Simulation summary

Formula & System & Theory & Remark & Gas-phase electronic part of the Gibbs energy barrier at 25 °C [kJ/mol] & Continuum solvation part of the Gibbs energy barrier at 25 °C [kJ/mol] & Zero-point part of the Gibbs energy barrier at 25 °C [kJ/mol] & Thermal enthalpy part of the Gibbs energy barrier at 25 °C [kJ/mol] & Entropic (-TΔS) part of the Gibbs energy barrier at 25 °C [kJ/mol] \\
\hline
aqueous cleavage of the Si-O bond of Si(OH)3-OH by HO2⁻ (keeping its O-O bond) & 1 M etchant, 3 more waters treated explicitly, associative channel & ωB97M-V/SMD//B3LYP-D4 & this method missed its lab check & 72.6 & -5.7 & -7.8 & -0.2 & 0.5 \\